We ran transition-state theory on optB88-vdW//r2SCAN+rVV10 (no better than guessing on published processes) on the initial uptake of HfI4 after the inhibitor butanal (100 Pa; a layer with a one-molecule gap in each cell wherever it stays) on bare tungsten(110) versus amorphous SiO2, OH coverage 4.1 nm⁻² (10 Pa precursor partial pressure) (remark: r2SCAN+rVV10 missed its lab check on sticking probabilities; first steps on ideal surfaces, not a film's selectivity; one patch of a glass that a learned potential made; the reference surface relaxed to a lower form; the slab has a lower form; this approach missed its lab check on selectivity; uptake on W(110) may be too low) and found that its log10(R_W(110)/R_SiO2) for uptake at 150 °C is 0.0.